Simulation summary

When LiYCd2Te4 (space group P3m1) is calculated with HSE06, the theoretical direct band gap is 1.90 eV.

When Ge4S5 (space group Cmcm, no. 63) is calculated with r2SCAN+D4 with independent particles and HSE06's gap, the polarization-dependent absorption edge shift is 1.10 eV, the photovoltaic efficiency limit for an absorber thickness of 500 nm is 25.6 %, the ε∞ (IPA) is 6.49 and the optical absorption coefficient α at 589 nm is 11.59 per μm.

We ran strained cells' levels (r2SCAN, without spin-orbit coupling) on Ag2GeTe4Zn (space group I-4, no. 82) (temperature: 900, bands: hse06, carriers: holes, doping: 19) and found that its valence-band deformation potential is 3.0 eV.

We ran anisotropic Eliashberg theory in r2SCAN on Ac3Bi4Th (space group Cmmm, no. 65) and found that its anisotropic Eliashberg Tc (r2SCAN) is 0.0 K.

We ran r2SCAN on the (33-1) surface plane of HgTe3Zn2 (space group Cc, no. 9) and found that its surface energy γ is 0.26 J/m².

We ran r2SCAN on ordered ZnGa0.8Al0.2 (space group P4/mmm, no. 123) and found that its calculated density is 6.67 g/cm³, its formation energy with respect to competing phases is 92 meV atom⁻¹, its atomisation energy per atom is 2.14 eV per atom and its density of states at the Fermi level is 0.30 per eV per atom.

When KNbO2 (space group P-6m2, no. 187) is calculated with r2SCAN, the atomic volume is 12.6 Å³ per atom.

We ran revTPSS on Cu7Ho3Mn2 (space group R-3m, no. 166) (remark: 4f moments left out) and found that its net spin moment is 0.51 μB per atom.